formula, space group, system, method, remark, result, expt.
MnCrAl2O4Cl4, Fmm2, "sheet, 2 layers", vdW-DF-cx, -, net spin moment 0.58 μB per atom, -
AlInSb2(11-20), R3m, 8.9 Å film, DFT (PBEsol), -, electron affinity (EA) 3.85 eV, -
Ni, Fm-3m, "(001) surface, 7.0 Å film", DFT (PBE), -, ⟨dNN⟩ 2.444 Å; film thickness measured between the outermost atomic centers 5.181 Å; separation of the closest pair of atoms 2.444 Å, -
TaYO4(1 0 0), I-4m2, 8.0 Å film, HSE06@PBE, -, computed electronic band gap 5.41 eV, bulk TaYO4 (phase not stated): optical gap = 5.0 eV (luminescence excitation spectrum)
AlGa2P2Sb(11-20), P3m1, 8.1 Å film, DFT (PBE), -, surface energy σ 0.52 J m⁻², -
CdMgS2(11-20), P3m1, 6.1 Å film, DFT (r2SCAN), -, surface energy σ 0.56 J m⁻², -
Zn3CuNi2, P4/mmm, -, DFT (PBEsol), -, V/N 11.8 Å³/atom, -
Janus SnSSe, P3m1, "sheet, 2 layers", PBE+D3(BJ), doubtful, electron affinity (EA) 5.54 eV, -
ε-HfH2, I4/mmm, "Sn_Hf defect, 1 in 16", DFT (r2SCAN), -, density of states within about 0.4 eV of the Fermi energy 0.227 states/eV per atom, -
CeHfO4, P4/mmm, -, DFT (PBE), -, computed electronic band gap 1.90 eV, -
Ta2WPtSi3Ge, Pm, -, DFT (PBE), doubtful: the cell and its end members may not have kept one structure, mixing enthalpy with respect to Pm Ta2WPtSi4 and Pm Ta2WPtGe4 -7.774 meV/atom, -
CuCoTe4, P2_1/c, -, DFT (PBEsol), -, V/N 21.3 Å³/atom, -
AlInO3(11-20), R3m, 9.7 Å film, DFT (PBEsol), -, ⟨dNN⟩ 1.897 Å; film thickness measured between the outermost atomic centers 8.595 Å; separation of the closest pair of atoms 1.725 Å, -
ZnSiO3, Ibam, "In substituting for Si, 12.5% In", hybrid DFT (HSE06), -, computed widest DOS gap near the Fermi level EF 4.033 eV; computed energy gap between occupied and unoccupied states 0.741 eV; total magnetic moment per cell 1 Bohr magnetons; largest local spin magnetic moment μ_spin 0.390 Bohr magnetons, -
Cs3Rb2Br2I3, I4/mmm, "neutral Br-on-I antisite (next to 2 Cs and 4 Rb), 30-atom cell, from the pure elements", DFT (PBEsol), -, E_f -0.36 eV, -
NbSb2, C2/m, -, RPBE, doubtful, density of states within about 0.2 eV of the Fermi energy 0.155 states/eV per atom, -